Computed values

Calculations on a surface In atom (bonded to 5 O; 1.2 Å below the surface's top heavy atom; one of 3 alike) of fluorinated bixbyite In2O3(111), with 3.4 bridging F per nm² with r²SCAN+rVV10 yield a minimum bond distance r_min(In–O) of 2.11 Å and a longest In–O bond length of 2.34 Å.

With r²SCAN+rVV10, we obtain for a surface In atom (bonded to 6 O; 3.7 Å below the adsorbate-free surface's top heavy atom) beside reacted InEt3 (split into C4H10In (on O) and C2H5 (on In)) on bare amorphous InGaZnO4 (coverage 0.86 per nm²) (remark: one small patch, and a learned potential made the glass; other products may be lower) a minimum bond distance r_min(In–O) of 2.10 Å and a longest In–O bond length of 2.42 Å.